{"formula": "copper indium diselenide", "sg": "P-4m2, no. 115", "case": "neutral Se vacancy (V_Se), calculated in a cell of 32 atoms", "xc": "r2SCAN meta-GGA", "mean radial shift ⟨Δr⟩ of the defect's first neighbours (negative if inward) [Å]": 0.062, "largest displacement of a host atom [Å]": 0.589}